Simulation summary

In the lab, Pt2Si on SiC (α) shows a Schottky barrier for electrons of 1.26 eV (n-type, polycrystalline silicide contact). Pt2Si on a 6H-SiC(000-1) substrate was studied in r2SCAN with HSE06 band edges (remark: this method failed its lab check), where its electron Schottky barrier equals 1.11 eV and its hole Schottky barrier equals 1.80 eV.